Simulation summary

In experiments on HgS (cinnabar, P3121), the density is 8.12 g/cm³ (293 K). Calculations on wurtzite mercury sulfide with r2SCAN yield a lattice parameter a of 4.201 Å, a c of 6.855 Å, a volumetric mass density of 7.373 g/cc and a mean NN distance of 2.569 Å. Calculations on LiTlTiF6 (space group P312, no. 149) ((0001) biaxial strain, ε∥ = +3%, ε⊥ = 0) with PBEsol yield a computed Eg^dir of 3.612 eV. Calculations on RaAs2O6 (space group P-31m, no. 162) with HSE06 yield a volume per atom of 14.0 Å³/atom. Calculations on FeNi9Cu2 (space group P4/mmm, no. 123) (uniaxial [001] strain of +2.4%) with PBEsol yield a net magnetization of 0.61 μB per atom. In experiments on unstrained UCo2Ge2 (LT, ThCr2Si2 type, I4/mmm), a = 4.01, c = 9.878 Å. Calculations on UCo2Ge2 (space group I4/mmm, no. 139) (+0.8% (001) biaxial strain) with PBEsol yield a lattice parameter a of 3.998 Å, a c of 9.518 Å, a volumetric mass density of 10.94 g/cc, a mean NN distance of 2.462 Å, a minimum distance from Ge to its nearest neighbors of 2.307 Å and a largest Ge–ligand distance in the first coordination shell of 2.454 Å. Calculations on Al5Ga3N8 (space group C222) with HSE06 yield a computed Eg^dir of 3.724 eV and a median optical transition energy of 10.25 eV. With EAM (force field), we obtain for Co2Pt2Ni3 (space group C2/m, no. 12) a GH of 59.89 GPa, a Young's modulus E in the Hill approximation of 163.6 GPa, a ν_VRH of 0.366, a longitudinal wave velocity of the polycrystalline aggregate of 4.526 km/s, a transverse acoustic velocity vT in polycrystalline form of 2.083 km/s and a θD^el of 307.3 K. Calculations on Ag7Al3 (space group C2/m, no. 12) (sheared by +2.25% between the [001] and [010] axes) with PBEsol (remark: doubtful) yield a DOS within ~0.2 eV of EF of 0.238 states/eV per atom.